DFT results

1. intermetallic FeCoAl2 (P4/mmm): r2SCAN-L atomic volume 11 A^3/atom